DFT results

DD-PBE0 on HSE06 geometries predicts that a silicon–silicon defect pair (SiZr–SiZr) in monoclinic ZrO2 (charge -1, spin 1/2, about C1 symmetry, nucleus: Zr with 7 O at 2.08 to 2.46 Å, with the most spin) (remark: hardly checked against measurements for such a metal; this charge is never the stable one; the orbital term is left out, and may be large; the isotropic part lacks core polarization) has a b(⁹¹Zr) (axial hf coupling, A∥ = a + 2b) of -10.4 MHz.
DD-PBE0 on HSE06 geometries predicts that an aluminum–titanium defect pair (AlZr–TiHf) in HfZrO4 [Pc] (polar orthorhombic phase, Hf and Zr in alternate (001) planes, charge 0, spin 1/2, about C1 symmetry, nucleus: Zr with 7 O at 2.03 to 2.30 Å, 3.69 Å from the atom with the most spin) (remark: a lower, rearranged state exists; the isotropic part lacks core polarization) has a b(⁹¹Zr) (axial hf coupling, A∥ = a + 2b) of 0.14 MHz.
HSE predicts that a nitrogen–vacancy defect pair (NO–VO) in zircon (ZrSiO4) (charge +2, spin 1/2, about Cs symmetry, nucleus: Zr with 6 O at 2.05 to 2.33 Å and 1 N at 2.23 Å, 2.23 Å from the atom with the most spin) (remark: the isotropic part lacks core polarization) has a b(⁹¹Zr) (axial hf coupling, A∥ = a + 2b) of 1.11 MHz.